Calculated properties

cubic perovskite PbTiO3, started as Pm-3m | PBEsol | formation energy: -2.40 eV/atom; vs measured: PbTiO3 (tetragonal, P4mm): formation enthalpy = -1145.2 kJ/mol, or -2.3738 eV/atom (298 K)
ZrCo6Si6 [#191] | PBEsol | volume: 11.8 Å³/atom
TlAlCl4 [I4/mcm] | LDA (remark: doubtful: it includes the strain energy of another functional's geometry) | formation energy: -1.40 eV/atom
SrCaHfTiO6 [#216], on the lattice of SrCaHfFeO6 | PBE | mean distance to the nearest neighbour: 2.097 Å | mean distance from the Ti site to its 6 nearest neighbours: 1.914 Å